Computed values

Co (100) [Fm-3m] with a HfIr<sub>3</sub> (100) [Pm-3m] overlayer was studied in r2SCAN+rVV10, where its work of separation equals 4.97 J/m^2, its shortest distance across the interface equals 2.44 Å and its contact potential difference Φ(film) − Φ(substrate) equals 0.67 eV.
Pd (111)/delafossite-structured PdCoO<sub>2</sub> (01−12) was studied in r2SCAN+rVV10, where its work of separation equals 2.18 J/m^2, its work of adhesion (capped at twice the metal surface energy) equals 2.18 J/m^2, its equilibrium wetting angle θ<sub>eq</sub> equals 81 deg and its interfacial separation equals 1.89 Å.
Ir (111)/TaN-terminated TaN (0001) (ε-TaN type) was studied in r2SCAN+rVV10 (remark: this method failed its lab check), where its work of separation equals 2.62 J/m^2, its work of adhesion (capped at twice the metal surface energy) equals 2.62 J/m^2 and its equilibrium wetting angle θ<sub>eq</sub> equals 96 deg.
Co (0001)/O-terminated delafossite-structured PtCoO<sub>2</sub> (0001) was studied in r2SCAN+rVV10, where its work of separation equals 3.29 J/m^2, its work of adhesion (capped at twice the metal surface energy) equals 3.29 J/m^2, its equilibrium wetting angle θ<sub>eq</sub> equals 73 deg and its interfacial separation equals 1.85 Å.